Simulation summary

Q: What does HSE06 hybrid DFT give for a Si dangling bond (backed by two O and one Si) with added S near the interface of SiO2 on Si(110) (1.4 Å from interface 1 on the amorphous SiO₂ side) (remark: one site in one model; shallow levels aren't counted; a lower structure may be missing; the passivant also bonds to other atoms)?
A: The q(EF = E_VBM), Si is 1 e and the stable charge q with the Fermi energy at the bottom of the Si conduction band is -1 e.

Task: estimate the r2SCAN meta-GGA result for oxygen vacancy (V_O) in the vicinity of the HfSiO₄/Si(001) interface (7.4 Å on the HfSiO₄ side of interface 2, the lower Si(001)/HfSiO₄ interface, site bonded to 1 Hf, 1 Si) (remark: one site in one model; shallow levels aren't counted; a lower structure may be missing).
Answer: q(EF = E_VBM), Si 2 e and stable charge q with the Fermi energy at the bottom of the Si conduction band 0.00 e

Q: What does HISS give for H interstitial near the Si₂N₂O–Si(001) interface (8.4 Å from interface 1 into the Si, q = +1: bonded to 2 Si, q = -1: bonded to 1 Si) (remark: one site in one model; shallow levels aren't counted)?
A: The q(EF = E_VBM), Si is 1 e and the stable charge q with the Fermi energy at the bottom of the Si conduction band is -1 e.

Task: estimate the HISS result for a vacant O site with F introduced at the defect near the boundary between HfO₂ and (001)-oriented Si (1.1 Å into the amorphous HfO₂ from interface 1, the upper (001) face of silicon against HfO₂) (remark: one site in one model; shallow levels aren't counted; includes a wider rearrangement of the stack).
Answer: q(EF = E_VBM), Si 1 e and stable charge q with the Fermi energy at the bottom of the Si conduction band -1 e

Task: estimate the TASK result for a vacant Si site near the boundary between Si₃N₄ and a Si(001) substrate (Si side of interface 1, 9.3 Å in, site bound to 4 Si) (remark: one site in one model; shallow levels aren't counted; a nearby site is lower; a lower state of another sort isn't counted; the defect moves or rebonds away from this site; the carrier is trapped on other atoms nearby).
Answer: q(EF = E_VBM), Si 0.00 e and stable charge q with the Fermi energy at the bottom of the Si conduction band -2 e

Task: estimate the TASK result for a near-interface V_Si decorated with H at the Si₄O₅N₂–Si(001) interface (z = 3.4 Å into Si, with z = 0 at interface 1) (remark: one site in one model; shallow levels aren't counted).
Answer: q(EF = E_VBM), Si 0.00 e and stable charge q with the Fermi energy at the bottom of the Si conduction band -1 e